Compound & Case & Method & Remark & Result \\
\hline
CH3OH/Mo(111) adsorption system & - & RPBE//rev-vdW-DF2 & the same calculation in rev-vdW-DF2 missed its lab check & energy of adsorption (negative = exothermic) -0.39 eV; ΔE_f (vs. CH4(g), H2O(g), H2(g)) 0.90 eV \\
CHF3 adsorbed on Si(111), with one H on each top Si atom & coverage 0.87 per nm², intact & rev-vdW-DF2//r2SCAN+rVV10 & not checked against measurements & adsorption energy, defined as E(adsorbate/surface) − E(surface) − E(free adsorbate) -0.12 eV \\
HCOOH adsorbed on Ru(0001) & - & RPBE//rev-vdW-DF2 & the same calculation in rev-vdW-DF2 missed its lab check & energy of adsorption (negative = exothermic) -0.19 eV; ΔE_f (vs. H2O(g), CH4(g), H2(g)) 1.95 eV \\
Ga(iPr)3 adsorbed on α-cristobalite SiO2(101) with 4.9 single silanols per nm² & coverage 0.61 per nm², intact & RPBE-D3//r2SCAN+rVV10 & the same calculation in r2SCAN+rVV10 missed its lab check & adsorption energy, defined as E(adsorbate/surface) − E(surface) − E(free adsorbate) -0.83 eV \\
Zr(NMe2)4 adsorbed on amorphous HfO2 with 6.7 OH per nm² & not dissociated, surface concentration 0.84E14 cm-2 & HSE06-D3//r2SCAN+rVV10 & not checked against measurements; one small patch, and a learned potential made the glass; at best metastable, as a reacted form is lower in r2SCAN+rVV10; a bond of the surface opens & adsorption energy, defined as E(adsorbate/surface) − E(surface) − E(free adsorbate) -2.20 eV \\
Zr(NEtMe)4 adsorbed on bare Co(0001) & not dissociated, surface concentration 0.68E14 cm-2 & rev-vdW-DF2 & the same calculation in r2SCAN+rVV10 missed its lab check & adsorption energy, defined as E(adsorbate/surface) − E(surface) − E(free adsorbate) -2.12 eV \\
MgCp2 adsorbed on bare α-Al2O3(0001) & not dissociated, surface concentration 0.73E14 cm-2 & ωB97M-V//r2SCAN+rVV10 & not checked against measurements; partly dissociated, with a bond stretched by over 18% & adsorption energy, defined as E(adsorbate/surface) − E(surface) − E(free adsorbate) -3.56 eV \\
SiPh(OMe)3 adsorbed on bare TiN(100) & not dissociated, surface concentration 0.56E14 cm-2 & rev-vdW-DF2 & the same calculation in r2SCAN+rVV10 missed its lab check & adsorption energy, defined as E(adsorbate/surface) − E(surface) − E(free adsorbate) -1.52 eV \\
SiMe3(OMe) adsorbed on bare α-MoO3(010) & coverage 0.77 per nm², intact & HSE06-D3//r2SCAN+rVV10 & not checked against measurements; at best metastable, as a reacted form is lower in r2SCAN+rVV10 & adsorption energy, defined as E(adsorbate/surface) − E(surface) − E(free adsorbate) -0.41 eV \\
CO on an a-InGaZnO4 surface with an OH density of 6.9 nm⁻² & not dissociated, surface concentration 0.86E14 cm-2 & RPBE-D3//r2SCAN+rVV10 & not checked against measurements; one small patch, and a learned potential made the glass; the surface is metastable, as it has a lower form; at best metastable, as a reacted form is lower in r2SCAN+rVV10; a bond of the surface opens & adsorption energy, defined as E(adsorbate/surface) − E(surface) − E(free adsorbate) -0.23 eV \\
Cu(P(CH3)3)(acac) adsorbed on Al-terminated θ-CuAl2(001) & acac: acetylacetonate & rev-vdW-DF2 & this method missed its lab check; a bond is so stretched that an adsorbate may be little more than its pieces & energy of adsorption (negative = exothermic) -3.72 eV; ΔE_f (vs. Cu(s), CH4(g), H2O(g), PH3(g), H2(g)) 3.29 eV \\
SiMe3(NMe2) adsorbed on GaN(0001), with NH2 on three in four of the top Ga atoms and NH3 on the rest & coverage 0.95 per nm², intact & ωB97M-V//r2SCAN+rVV10 & not checked against measurements; the slab has an unscreened polarization field & adsorption energy, defined as E(adsorbate/surface) − E(surface) − E(free adsorbate) -0.67 eV \\
hydroxylated wurtzite ZnO(10-10) with 3.0 terminal OH, 3.0 bridging OH and 3.0 H2O per nm², with SiCl4 adsorbed & not dissociated, surface concentration 0.75E14 cm-2 & RPA+rSE@PBEsol//r2SCAN+rVV10 & not checked against measurements; probably bound too strongly, as single excitations are large; partly dissociated, with a bond stretched by over 18%; at best metastable, as a reacted form is lower in r2SCAN+rVV10; a bond of the surface opens & adsorption energy, defined as E(adsorbate/surface) − E(surface) − E(free adsorbate) -0.76 eV \\
hexafluorobutadiene adsorbed on fluorinated monoclinic ZrO2(-111), with 18.0 F per nm² & coverage 0.75 per nm², intact & rev-vdW-DF2//r2SCAN+rVV10 & not checked against measurements; the surface is metastable, as it has a lower form & adsorption energy, defined as E(adsorbate/surface) − E(surface) − E(free adsorbate) -0.42 eV \\
GaCl3 on an unpassivated Ge(100) wafer surface, p(2×2) with buckled dimers & not dissociated, surface concentration 0.78E14 cm-2 & r2SCAN+rVV10 & this method missed its lab check; counts from the monomer, though the vapour can be largely dimers & adsorption energy, defined as E(adsorbate/surface) − E(surface) − E(free adsorbate) -2.27 eV \\
MoO2Cl2 adsorbed on the clean La2O3(0001) surface of the hexagonal phase & not dissociated, surface concentration 0.83E14 cm-2 & r2SCAN+rVV10 & not checked against measurements & adsorption energy, defined as E(adsorbate/surface) − E(surface) − E(free adsorbate) -2.61 eV \\
MoCl5 on Si-terminated hexagonal MoSi2(10-11) & - & r2SCAN+rVV10//rev-vdW-DF2 & the same calculation in rev-vdW-DF2 missed its lab check; the surface itself rearranges & energy of adsorption (negative = exothermic) -3.48 eV; ΔE_f (vs. Mo(s), HCl(g), H2(g)) -4.25 eV \\
HCl adsorbed on hydroxylated MgO(111), with 13.1 bridging OH per nm² & coverage 1.09 per nm², intact & ωB97M-V//r2SCAN+rVV10 & not checked against measurements; at best metastable, as a reacted form is lower in r2SCAN+rVV10 & adsorption energy, defined as E(adsorbate/surface) − E(surface) − E(free adsorbate) -0.15 eV \\
PH3 adsorbed on the Si-terminated CoSi2(111) surface & - & rev-vdW-DF2 & this method missed its lab check & energy of adsorption (negative = exothermic) -1.26 eV \\
SiH4/β-Ga2O3(010) adsorption system, bare surface & not dissociated, surface concentration 0.73E14 cm-2 & ωB97M-V//r2SCAN+rVV10 & not checked against measurements; partly dissociated, with a bond stretched by over 18%; the surface is metastable, as it has a lower form; at best metastable, as a reacted form is lower in r2SCAN+rVV10 & adsorption energy, defined as E(adsorbate/surface) − E(surface) − E(free adsorbate) -1.42 eV \\
SiH4/fluorinated rutile-TiO2(110) (F_t 5.2 nm⁻², F_br 5.2 nm⁻²) & not dissociated, surface concentration 0.87E14 cm-2 & r2SCAN+rVV10 in VASP & not checked against measurements; depends on the slab's thickness; the surface is metastable, as it has a lower form; at best metastable, as a reacted form is lower in r2SCAN+rVV10 & adsorption energy, defined as E(adsorbate/surface) − E(surface) − E(free adsorbate) -0.18 eV \\
OH/β-Mo2N(001) adsorption system, bare surface & not dissociated, surface concentration 0.69E14 cm-2 & RPBE & the same calculation in r2SCAN+rVV10 missed its lab check; the surface is metastable, as it has a lower form & adsorption energy, defined as E(adsorbate/surface) − E(surface) − E(free adsorbate) -3.55 eV \\
SiMeCl3 adsorbed on bare W(110) & not dissociated, surface concentration 0.88E14 cm-2 & rev-vdW-DF2 & the same calculation in r2SCAN+rVV10 missed its lab check; at best metastable, as a reacted form is lower in r2SCAN+rVV10 & adsorption energy, defined as E(adsorbate/surface) − E(surface) − E(free adsorbate) -0.64 eV \\
Ir(EtCp)(chd) adsorbed on Ir(211) precovered with 1.6 (EtCp) per nm² & 1.82 nm² cell, chd: 1,3-cyclohexadiene & r2SCAN+rVV10//rev-vdW-DF2 & the same calculation in rev-vdW-DF2 missed its lab check on clean surfaces & energy of adsorption (negative = exothermic) -3.62 eV \\